Simulation summary

surface-bound Al(CH3CH(CH2)CH3)2 on RhAl (110), Al/Rh-terminated by rev-vdW-DF2 => d_min(Al–Rh), adsorbate Al to surface Rh 2.45 angstrom, d(Al–C) in the adsorbate 2.00 angstrom, adsorbate C–C bond length 1.53 angstrom, d(C–H) in the adsorbate 1.15 angstrom
Al(CH3)Cl2 adsorbed on Rh(111) by rev-vdW-DF2 => d_min(Al–Rh), adsorbate Al to surface Rh 2.47 angstrom, d_min(Cl–Rh), adsorbate Cl to surface Rh 2.44 angstrom, d(Al–C) in the adsorbate 1.96 angstrom, d(C–H) in the adsorbate 1.10 angstrom, d(Al–Cl) in the adsorbate 2.28 angstrom